## O/Ir(111) at +1.3% strain
HSE06 (VASP, free layers: 2, k points: 12, layers: 4) results
adsorption energy of atomic oxygen at 1/4 monolayer coverage: -1.72 eV
ΔΦ at 1/4 ML: 0.21 eV

## O/Pd(111) at +4% strain
r2SCAN (VASP, four layers) results
adsorption energy of atomic oxygen at 1/4 monolayer coverage: -1.73 eV
perpendicular stretch frequency ν⊥ of O adatoms at 1/4 ML: 415 cm⁻¹

## adsorbed oxygen on a single-layer Mo skin on Pd(111)
the mean of r2SCAN and BEEF-vdW results
adsorption energy of atomic oxygen at 1/4 monolayer coverage: -4.08 eV
differential O adsorption energy from 1/4 to 1/2 ML: -4.08 eV
adsorption energy of oxygen on increasing the coverage from 1/2 to 1 ML: -3.75 eV
ΔΦ at 1/4 ML: -0.07 eV
perpendicular stretch frequency ν⊥ of O adatoms at 1/4 ML: 489 cm⁻¹
surface–subsurface layer swap energy with adsorbed O: 0.92 eV atom⁻¹

## oxygen on +2%-strained Rh_ML/Ir/Ag(111)
the mean of r2SCAN and BEEF-vdW results
adsorption energy of atomic oxygen at 1/4 monolayer coverage: -2.49 eV
differential O adsorption energy from 1/4 to 1/2 ML: -1.97 eV
adsorption energy of oxygen on increasing the coverage from 1/2 to 1 ML: -1.57 eV
ΔΦ at 1/4 ML: 0.31 eV
perpendicular stretch frequency ν⊥ of O adatoms at 1/4 ML: 368 cm⁻¹
surface–subsurface layer swap energy with adsorbed O: -0.15 eV atom⁻¹

## atomic oxygen on the W(110) surface
BEEF-vdW (VASP, free layers: 2, k points: 12, layers: 4) results
adsorption energy of atomic oxygen at 1/4 monolayer coverage: -4.00 eV

## O* on +1%-strained Ir_ML/Os/Ir(111)
BEEF-vdW (Quantum ESPRESSO, free layers: 2, k points: 12, layers: 4) results
adsorption energy of atomic oxygen at 1/4 monolayer coverage: -1.44 eV
ΔΦ at 1/4 ML: 0.61 eV

## oxygen on a monolayer of Cu on Cu on Ni(111) at +6% strain
the mean of r2SCAN and BEEF-vdW results
adsorption energy of atomic oxygen at 1/4 monolayer coverage: -1.77 eV
differential O adsorption energy from 1/4 to 1/2 ML: -0.5 eV
adsorption energy of oxygen on increasing the coverage from 1/2 to 1 ML: 0.94 eV
ΔΦ at 1/4 ML: 0.95 eV
perpendicular stretch frequency ν⊥ of O adatoms at 1/4 ML: 429 cm⁻¹
surface–subsurface layer swap energy with adsorbed O: 0.00 eV atom⁻¹

## oxygen on +4.2%-strained Ir_ML/Pd/Cu(111)
the mean of r2SCAN and BEEF-vdW results
adsorption energy of atomic oxygen at 1/4 monolayer coverage: -2.02 eV
differential O adsorption energy from 1/4 to 1/2 ML: -1.30 eV
adsorption energy of oxygen on increasing the coverage from 1/2 to 1 ML: 0.23 eV
ΔΦ at 1/4 ML: 0.27 eV
perpendicular stretch frequency ν⊥ of O adatoms at 1/4 ML: 551 cm⁻¹
surface–subsurface layer swap energy with adsorbed O: 0.28 eV atom⁻¹

## O_ads on Pt/Pd(111) capped with one monolayer of Tc
HSE06 (our DFT code, free layers: 2, layers: 4) results
adsorption energy of atomic oxygen at 1/4 monolayer coverage: -3.82 eV
ΔΦ at 1/4 ML: -0.14 eV

## O adlayer on a monolayer Mo film on Rh(111) under an imposed strain of +2%
the mean of r2SCAN and BEEF-vdW results
adsorption energy of atomic oxygen at 1/4 monolayer coverage: -4.27 eV
ΔΦ at 1/4 ML: -0.09 eV
surface–subsurface layer swap energy with adsorbed O: 0.56 eV atom⁻¹

## oxygen on a monolayer of Ni on Co on Ni(111)
BEEF-vdW (VASP, free layers: 2, k points: 12, layers: 4) results
adsorption energy of atomic oxygen at 1/4 monolayer coverage: -1.96 eV
ΔΦ at 1/4 ML: 1.02 eV